Formula & Case & Theory & Remark & Result \\
\hline
Ga-site vacancy close to the interface of SiO2 on the polar GaN faces & 1.2 Å into the GaN from interface 2, the N face, (000-1), of GaN against SiO2, at a site bonded to 4 N & r²SCAN & one site in one model; a metastable level in HSE06; the defect moves or rebonds away from this site; not converged with the cell's size; an unsure charge correction; the same calculation in HSE06 missed its lab check & (-2/-3) charge transition level above the VBM of GaN 1.59 eV \\
HfO2/GaN(0001) interface with a nearby oxygen vacancy & 1.5 Å into the amorphous HfO2 from interface 2, the N face, (000-1), of GaN against HfO2, at a site bonded to 3 Hf & r²SCAN & one site in one model; one charge is only metastable; the glass itself may hold the carrier; the same calculation in HSE06 missed its lab check & (-1/-2) charge transition level above the VBM of GaN 3.28 eV \\
F_N centre near the interface of Al2O3-capped GaN(0001) & 4.7 Å into the GaN from interface 1, the Ga face, (0001), of GaN against Al2O3 & HISS & one site in one model; a metastable level in HSE06; the same calculation in HSE06 missed its lab check & (+2/+1) charge transition level above the VBM of GaN 3.27 eV; (+1/0) charge transition level above the VBM of GaN 2.90 eV \\
Al2SiO5/GaN(0001) interface with a nearby oxygen vacancy & 4.0 Å into the amorphous Al2SiO5 from interface 1, the Ga face, (0001), of GaN against Al2SiO5, at a site bonded to 2 Al + 1 Si & HSE & one site in one model; one charge is only metastable; a nearby site is lower; a lower state of another sort isn't counted; includes a wider rearrangement of the stack; a lower structure may be missing; this method missed its lab check & (+2/+1) charge transition level above the VBM of GaN 3.41 eV; (+2/+1) charge transition level below the CBM of GaN -0.20 eV; (+2/+1) charge transition level above the VBM of amorphous Al2SiO5 4.26 eV; thermodynamic transition level (+2/+1), energy below the conduction band minimum of amorphous Al2SiO5 1.46 eV \\